AsSiTa (space group P4/nmm) was studied in PBEsol, where its density of states within about 0.2 eV of the Fermi energy equals 0.236 states/eV per atom, its arithmetic mean of the Voigt and Reuss shear moduli equals 110.3 GPa, its Young's modulus (Voigt–Reuss–Hill average) equals 273.4 GPa, its elastic stiffness coefficient c11 equals 296.2 GPa, its elastic stiffness coefficient c12 equals 119.2 GPa and its elastic stiffness coefficient c13 equals 96.54 GPa.
Within optB88-vdW, Mo2ReSe2Te4 (space group P-6m2) is found to have a density of states within about 0.2 eV of the Fermi energy of 0.270 states/eV per atom.
BiIn4Ni (space group P4/mmm) was studied in LDA, where its density of states within about 0.2 eV of the Fermi energy equals 0.411 states/eV per atom, its arithmetic mean of the Voigt and Reuss shear moduli equals 14.53 GPa, its Young's modulus (Voigt–Reuss–Hill average) equals 40.59 GPa, its elastic stiffness coefficient c11 equals 97.11 GPa, its elastic stiffness coefficient c12 equals 41.71 GPa and its elastic stiffness coefficient c13 equals 49.49 GPa.
ordered Ba0.5Sr0.5F (space group R-3m) (under biaxial strain of +3% in the (0001) plane, other dimensions fixed) was studied in r²SCAN+SOC, where its density of states within about 0.2 eV of the Fermi energy equals 0.233 states/eV per atom, its average Fermi velocity equals 2.778 10⁵ m/s, its E(ε) − E(0) equals 12.85 meV per atom and its mean in-plane stress (negative in compression) equals 2.243 GPa.
FeSi-type AlPd was studied in HSE12s, where its density of states within about 0.2 eV of the Fermi energy equals 0.212 states/eV per atom.
AsGeLa2Pd2 (space group P-6m2) was studied in vdW-DF3-opt2, where its density of states within about 0.2 eV of the Fermi energy equals 0.565 states/eV per atom.
Within HSE06, scandium monogermanide (space group Cmcm) (under biaxial strain of +0.8% in the (001) plane) is found to have a density of states within about 0.2 eV of the Fermi energy of 0.383 states/eV per atom, an average Fermi velocity of 5.921 10⁵ m/s, an E(ε) − E(0) of 1.593 meV per atom and a mean in-plane stress (negative in compression) of 1.602 GPa.
Within OFR2, Cu3Au-type Ir3Ti (pressurized to 10 GPa) is found to have a density of states within about 0.2 eV of the Fermi energy of 0.650 states/eV per atom and an average Fermi velocity of 4.963 10⁵ m/s.
Ga2Se2Te (space group R-3m) (under biaxial strain of +1% in the (0001) plane) was studied in HSE06, where its density of states within about 0.2 eV of the Fermi energy equals 0.210 states/eV per atom.
Au2PdSn4 (space group R-3m) (+1% strain applied along the [0001] axis) was studied in optB88-vdW, where its density of states within about 0.2 eV of the Fermi energy equals 0.452 states/eV per atom, its E(ε) − E(0) equals 0.207 meV per atom and its uniaxial stress (tension positive) equals 0.344 GPa.
FeNiSi2 (space group P4/mmm) was studied in mBEEF, where its density of states within about 0.2 eV of the Fermi energy equals 0.262 states/eV per atom, its average Fermi velocity equals 6.177 10⁵ m/s, its spin polarization near the Fermi level equals -5.87 % and its maximum local spin moment equals 1.305 μB.
Within MS2, IrRh2 (space group Immm) is found to have a density of states within about 0.2 eV of the Fermi energy of 1.057 states/eV per atom and an average Fermi velocity of 5.060 10⁵ m/s.
Hf3Se2 (space group I4/mmm) (+0.5% uniaxial strain along [110]) was studied in optB88-vdW, where its density of states within about 0.2 eV of the Fermi energy equals 0.327 states/eV per atom.
Within WC, iridium diboride (space group Pmmn) is found to have a density of states within about 0.2 eV of the Fermi energy of 0.272 states/eV per atom.
A15 vanadium-gallium was studied in LDA, where its density of states within about 0.2 eV of the Fermi energy equals 1.867 states/eV per atom.
Cu2NbTi (space group P4/mmm) (at the lattice parameters of TiNbZn2) was studied in r²SCAN-L, where its density of states within about 0.2 eV of the Fermi energy equals 1.154 states/eV per atom and its average Fermi velocity equals 3.517 10⁵ m/s.
Sc2SnTe (space group R3m) was studied in r2SCAN, where its density of states within about 0.2 eV of the Fermi energy equals 0.270 states/eV per atom, its average Fermi velocity equals 3.642 10⁵ m/s, its isotropically averaged Drude plasma energy equals 2.031 eV, its in-plane Drude plasma frequency equals 1.882 eV, its free-carrier plasma energy in the c direction equals 2.301 eV and its ρ_0λ averaged over transport directions equals 55.34 10⁻¹⁶ Ω m².
Within r2SCAN, Nb3VC2Si2 (space group Pm) is found to have a density of states within about 0.2 eV of the Fermi energy of 0.486 states/eV per atom.
CSi3 (space group R3m) was studied in PBEsol, where its density of states within about 0.2 eV of the Fermi energy equals 0.224 states/eV per atom, its average Fermi velocity equals 8.120 10⁵ m/s, its isotropically averaged Drude plasma energy equals 5.429 eV, its in-plane Drude plasma frequency equals 5.648 eV, its free-carrier plasma energy in the c direction equals 4.961 eV and its ρ_0λ averaged over transport directions equals 14.58 10⁻¹⁶ Ω m².
Within r²SCAN+SOC, Pd2Ta3 (space group I4/mmm) (under biaxial strain of +1% in the (001) plane) is found to have a density of states within about 0.2 eV of the Fermi energy of 0.682 states/eV per atom and a mean in-plane stress (negative in compression) of 2.727 GPa.
MoS3TeZr (space group P3m1) (pressurized to 4 GPa) was studied in SCAN+rVV10 (remark: doubtful: a missing or small moment may come from starting with too little spin, or none), where its density of states within about 0.2 eV of the Fermi energy equals 0.693 states/eV per atom and its maximum local spin moment equals 0.000 μB.
Rh3Al5 (space group P4mm) (on the lattice of Ag3Al5) was studied in MS-B86bl, where its density of states within about 0.2 eV of the Fermi energy equals 0.444 states/eV per atom.
cubic Laves phase Co2Nb (under biaxial strain of +2% in the (001) plane) was studied in BLYP, where its density of states within about 0.2 eV of the Fermi energy equals 1.802 states/eV per atom, its E(ε) − E(0) equals 9.497 meV per atom and its mean in-plane stress (negative in compression) equals 5.649 GPa.
CGe2PbSi2 (space group P3m1) (under biaxial strain of +1% in the (11-20) plane) was studied in r²SCAN+rVV10, where its density of states within about 0.2 eV of the Fermi energy equals 0.047 states/eV per atom, its E(ε) − E(0) equals 2.339 meV per atom and its mean in-plane stress (negative in compression) equals 1.851 GPa.
Within LDA, Ge2Ni6Si (space group P-62m) (under biaxial strain of -1% in the (0001) plane) is found to have a density of states within about 0.2 eV of the Fermi energy of 0.300 states/eV per atom.
AuInNi (space group Imma) (+1% strain applied along the [010] axis) was studied in OFR2, where its density of states within about 0.2 eV of the Fermi energy equals 0.455 states/eV per atom, its E(ε) − E(0) equals 0.334 meV per atom and its uniaxial stress (tension positive) equals 0.750 GPa.
Within MS0, IrTi4Zn (space group P4/mmm) is found to have a density of states within about 0.2 eV of the Fermi energy of 0.547 states/eV per atom.
Within PBEsol, Co2PdPtSi2 (space group P4mm) (+0.75% strain applied along the [110] axis) is found to have a density of states within about 0.2 eV of the Fermi energy of 0.766 states/eV per atom, an E(ε) − E(0) of 0.560 meV per atom and a uniaxial stress (tension positive) of 1.798 GPa.
Within r2SCAN, Cr3Si-type Nb3Sb is found to have a density of states within about 0.2 eV of the Fermi energy of 0.496 states/eV per atom, an arithmetic mean of the Voigt and Reuss shear moduli of 88.73 GPa, a Young's modulus (Voigt–Reuss–Hill average) of 228.9 GPa, an elastic stiffness coefficient c11 of 334.6 GPa, an elastic stiffness coefficient c12 of 105.4 GPa and an elastic stiffness coefficient c44 of 74.70 GPa.
Within HSE06, CoGeSn (space group F-43m) is found to have a density of states within about 0.2 eV of the Fermi energy of 0.380 states/eV per atom.
Within LAK, Al3Ir2La (space group P6/mmm) is found to have a density of states within about 0.2 eV of the Fermi energy of 0.528 states/eV per atom.
Within LDA, Au2B (space group P63/mmc) (at the lattice parameters of Pt2B) is found to have a density of states within about 0.2 eV of the Fermi energy of 0.299 states/eV per atom.